DFT results

At the r2SCAN+U level, SrMn(PO₄)₂ (C2/c) shows a largest atomic magnetic moment of 2.54 μB, a spontaneous magnetization of 0.00 T and an energy of the lowest non-ferromagnetic order relative to the ferromagnetic state of -3 meV per magnetic atom.

At the r2SCAN+U level, FeGa₂O₄ (Imma) shows a largest atomic magnetic moment of 3.44 μB, a spontaneous magnetization of 0.00 T and an energy of the lowest non-ferromagnetic order relative to the ferromagnetic state of -22 meV per magnetic atom.

At the r2SCAN+U level, YFeO₃ (R3c) shows a largest atomic magnetic moment of 3.91 μB, a spontaneous magnetization of 0.00 T and an energy of the lowest non-ferromagnetic order relative to the ferromagnetic state of -204.6 meV per magnetic atom. Measurements on YFeO3 (orthoferrite, Pnma) find a saturation magnetisation of 0.0106 T (weak net moment of canted antiferromagnet).

At the r²SCAN level, LiCuCr₂O₆ (R3) shows a largest atomic magnetic moment of 1.51 μB, a spontaneous magnetization of 0.25 T and an absolute spin polarisation at the Fermi level of 100 %.

According to r²SCAN, Ca₂MnOsO₆ (P2₁/c) has a largest atomic magnetic moment of 3.07 μB, a spontaneous magnetization of 0.10 T, an absolute spin polarisation at the Fermi level of 100 % and an energy of the lowest non-ferromagnetic order relative to the ferromagnetic state of -163 meV per magnetic atom.

According to r²SCAN, Eu6Pb2NF (Fm-3m) has a largest atomic magnetic moment of 6.68 μB, a spontaneous magnetization of 1.86 T, an absolute spin polarisation at the Fermi level of 95 % and an energy of the lowest non-ferromagnetic order relative to the ferromagnetic state of 11 meV per magnetic atom.

According to r²SCAN, K₂NaMnF₆ (I4/mmm) (remark: the magnetic order is undecided) has a largest atomic magnetic moment of 3.24 μB, a spontaneous magnetization of 0.33 T and an energy of the lowest non-ferromagnetic order relative to the ferromagnetic state of 0.0 meV per magnetic atom.

At the r2SCAN+U+rVV10 level, BeMnO₂ (P-4m2) shows a largest atomic magnetic moment of 3.85 μB, a spontaneous magnetization of 0.00 T and an energy of the lowest non-ferromagnetic order relative to the ferromagnetic state of -303 meV per magnetic atom.

According to r2SCAN+rVV10, RbNi₂Te₂ (I4/mmm) (remark: the magnetic order is undecided) has a largest atomic magnetic moment of 0.67 μB, a spontaneous magnetization of 0.14 T, an absolute spin polarisation at the Fermi level of 14 % and an energy of the lowest non-ferromagnetic order relative to the ferromagnetic state of 0.0 meV per magnetic atom.

At the r2SCAN+U level, Mg₂Mn₂CrO₈ (C2/m) (remark: the magnetic order is undecided) shows a largest atomic magnetic moment of 2.69 μB, a spontaneous magnetization of 0.66 T and an energy of the lowest non-ferromagnetic order relative to the ferromagnetic state of 0.0 meV per magnetic atom.

According to r²SCAN, tetragonal LaFeAsO has a largest atomic magnetic moment of 2.91 μB, a spontaneous magnetization of 0.00 T and an energy of the lowest non-ferromagnetic order relative to the ferromagnetic state of -332 meV per magnetic atom. In experiments on LaFeAsO (P4/nmm), the ordered moment is 0.63 μB (for Fe, neutron scattering).

At the r²SCAN level, Ba₃Mn₄Rh₂As₆ (I4/mmm) shows a largest atomic magnetic moment of 3.92 μB, a spontaneous magnetization of 0.00 T, an absolute spin polarisation at the Fermi level of 0.0 % and an energy of the lowest non-ferromagnetic order relative to the ferromagnetic state of -427 meV per magnetic atom.

At the r2SCAN+rVV10 level, K₃Fe₅S₉ (P-3m1) shows a largest atomic magnetic moment of 3.71 μB, a spontaneous magnetization of 0.00 T, an absolute spin polarisation at the Fermi level of 0.0 % and an energy of the lowest non-ferromagnetic order relative to the ferromagnetic state of -314 meV per magnetic atom.

According to r2SCAN+U, TlNiF₄ (I4₁/a) has a largest atomic magnetic moment of 2.08 μB, a spontaneous magnetization of 0.00 T and an energy of the lowest non-ferromagnetic order relative to the ferromagnetic state of -5 meV per magnetic atom.

At the r²SCAN level, Ba₃Mn₂Fe₂O₈ (P-4) shows a largest atomic magnetic moment of 3.78 μB, a spontaneous magnetization of 0.00 T and an energy of the lowest non-ferromagnetic order relative to the ferromagnetic state of -309 meV per magnetic atom.

At the r2SCAN+U level, CuNiO₂ (C2/m) shows a largest atomic magnetic moment of 1.65 μB, a spontaneous magnetization of 0.00 T and an energy of the lowest non-ferromagnetic order relative to the ferromagnetic state of -47 meV per magnetic atom.